Calculated properties

PBE0-D3(BJ)//ωB97X-D3(BJ) run on gaseous Si(OH)(OtBu)3, name: tris(tert-butoxy)(hydroxy)silane (remark: not checked against measurements) finished: vertical ionization energy = 9.18 eV, IE_ad = 8.78 eV